* La4P3S (Cmmm): r²SCAN+rVV10 ρλ figure of merit along the worst transport axis 30.3 ×10⁻¹⁶ Ω m²
* MoFeNi2 (I4/mmm): r2SCAN ρλ figure of merit along the worst transport axis 11.7 ×10⁻¹⁶ Ω m², transport spin polarization -33 %
* beta-FeTiH (Pmma, #51): r2SCAN ρλ figure of merit along the worst transport axis 15.8 ×10⁻¹⁶ Ω m², transport spin polarization 66 %
* CoScSb (P-62m, #189): r2SCAN ρλ figure of merit along the worst transport axis 89.1 ×10⁻¹⁶ Ω m²